We ran PBE0 on RbCaCl3 (space group P4/mbm) and found that its computed min. direct gap is 7.330 eV.

We ran r2SCAN on InSe (space group I4/mmm, #139) ((110) plane strained biaxially by -3%, remaining dimensions unchanged) and found that its density of states within about 0.2 eV of the Fermi energy is 0.050 states/eV per atom, its E$_{strain}$ is 24.65 meV/atom and its average of the two in-plane principal stresses (tension taken as positive) is -5.716 GPa.